formula  space group  theory  C13 [GPa]  C33 [GPa]  C44 [GPa]  orientationally averaged unscreened plasma frequency [eV]  intraband plasma frequency ω_p (E ∥ ab) [eV]  free-carrier plasma energy in the c direction [eV]
InNi₂Ga  P4/mmm  vdW-DF2  67.80  116.4  21.12  5.960  6.218  5.407